First-principles data

- Cu2CoBr4 (I-42m), (101) face, d_slab = 4.9 Å: r2SCAN+rVV10 net magnetization 0.43 μ_B/atom
- Fe3Pd2Ni2 (P-1): DFT (r2SCAN) net magnetization 1.58 μ_B/atom
- chromium monosilicide (P4/nmm), point defect Cr_Si^{×}, 32-atom simulation cell: DFT (r2SCAN) average outward movement of the atoms coordinating the defect site 0.025 angstrom, maximum atomic displacement in the host lattice 0.081 angstrom
- CuGa2AsSe2 (Cmc21), (010) face, d_slab = 3.4 Å: PBEsol+D3 valence band maximum below the vacuum level 5.18 eV
- La2Ir2ZnPd (C2/m): BEEF-vdW electronic DOS in a window of about ±0.4 eV centered on the Fermi energy 0.530 states/eV per atom, mixing enthalpy with respect to Imma LaIrPd and Imma LaIrZn -61.38 meV per atom
- In4Ga2PAs5 (C2), neutral In vacancy (next to 4 As), 36-atom cell, from the pure elements: PET-OMAD-S (machine-learned potential) formation enthalpy 2.86 eV
- VPdAu (I4mm), (110) face, d_slab = 3.9 Å: DFT (PBEsol) (remark: doubtful) maximum site-projected spin moment 1.076 μ_B
- Pd8ON15 (R-3), near configuration: PBEsol+DMFT largest local d moment surviving at long times in the paramagnet 0.080 μ_B, largest instantaneous d-shell magnetic moment 0.969 μ_B
- Y4SnN2S (P-6m2), point defect Se_S, 1 out of 4: BLYP electronic DOS in a window of about ±0.4 eV centered on the Fermi energy 0.335 states/eV per atom
- YRu4As10P2 (P1): DFT (PBEsol) average volume per atom 17.5 Å³/atom
- TiMoAlN (P63mc), point defect W_Mo, 1 out of 8: HSEsol electronic DOS in a window of about ±0.4 eV centered on the Fermi energy 0.428 states/eV per atom
- spinel magnesium orthogermanate, point defect C_O, 1 out of 32: SOGGA total spin moment per cell 1.999 μ_B, maximum site-projected spin moment 0.805 μ_B